Computed values

compound; symmetry; case; theory; result
Heusler Ni₂ZnGe(100) surface; -; outermost layer a half-occupied layer of ZnGe, subsurface 2 Ni; r²SCAN; "Zn surface-atom displacement along the outward normal, referenced to the slab center -0.10 angstrom; Ge surface-atom displacement along the outward normal, referenced to the slab center -0.10 angstrom"
Sm₃Ir(010) surface; Pnma, orthorhombic; outermost layer Sm, subsurface SmIr; r²SCAN; Sm surface-atom displacement along the outward normal, referenced to the slab center -0.17 angstrom
barium calcium tungsten oxide (Ba₂CaWO₆); I4/m, tetragonal; (110)-oriented surface, outermost layer a half-occupied layer of Ba, subsurface O; r²SCAN; Ba surface-atom displacement along the outward normal, referenced to the slab center -0.41 angstrom
KNa₂CuO₂(100) surface; I4mm, tetragonal; outermost layer KNa₂CuO₂, subsurface KNa₂CuO₂; r²SCAN; "Na surface-atom displacement along the outward normal, referenced to the slab center -0.02 angstrom; Cu surface-atom displacement along the outward normal, referenced to the slab center -0.08 angstrom; K surface-atom displacement along the outward normal, referenced to the slab center -0.07 angstrom"
IrIn₃(011) surface; Pnma, orthorhombic; outermost layer In, subsurface In and Ir; r²SCAN; In surface-atom displacement along the outward normal, referenced to the slab center 0.00 angstrom
HfNbC₂(101̄1) surface; R3̄m, rhombohedral; outermost layer a half-occupied layer of Hf, subsurface C; r²SCAN; Hf surface-atom displacement along the outward normal, referenced to the slab center -0.12 angstrom
U₂SbN₂(101) surface; I4/mmm, tetragonal; outermost layer a half-occupied layer of Sb, subsurface N; r²SCAN; Sb surface-atom displacement along the outward normal, referenced to the slab center -0.29 angstrom
TiCuSi₂(112) surface; P4/nmm, tetragonal; outermost layer Si, subsurface Ti; r²SCAN; Si surface-atom displacement along the outward normal, referenced to the slab center 0.02 angstrom
gadolinium copper oxide (Gd₂CuO₄); Cmce, orthorhombic; (111)-oriented surface, outermost layer a half-occupied layer of O, subsurface 2 Gd; r²SCAN; O surface-atom displacement along the outward normal, referenced to the slab center -0.20 angstrom
CsCl-type RhIn(111) surface; Pm3̄m, cubic; outermost layer a half-occupied layer of In, subsurface Rh; r²SCAN; In surface-atom displacement along the outward normal, referenced to the slab center -0.09 angstrom
δ′-dititanium nitride(110) surface; -; outermost layer Ti₂N, subsurface Ti₂N; r²SCAN; "Ti surface-atom displacement along the outward normal, referenced to the slab center -0.04 angstrom; N surface-atom displacement along the outward normal, referenced to the slab center -0.07 angstrom"
NiAu₂F₈(011) surface; P2₁/c, monoclinic; outermost layer F, subsurface F, Au, F and F; r2SCAN+U; F surface-atom displacement along the outward normal, referenced to the slab center -0.23 angstrom
MgB12C2; Imma; (011) surface, ending in 2 B over Mg; r²SCAN; B surface-atom displacement along the outward normal, referenced to the slab center -0.10 angstrom
Ba₃Al₂Sn₂(013) surface; Immm, orthorhombic; outermost layer Ba, subsurface Al; r²SCAN; Ba surface-atom displacement along the outward normal, referenced to the slab center -0.20 angstrom
NiPdSi₂(010) surface; Pmc2₁, orthorhombic; outermost layer Pd, subsurface Si; r²SCAN; Pd surface-atom displacement along the outward normal, referenced to the slab center -0.21 angstrom
ScCoGa₂(001) surface; Cmcm, orthorhombic; outermost layer Ga, subsurface ScCo; r²SCAN; Ga surface-atom displacement along the outward normal, referenced to the slab center -0.03 angstrom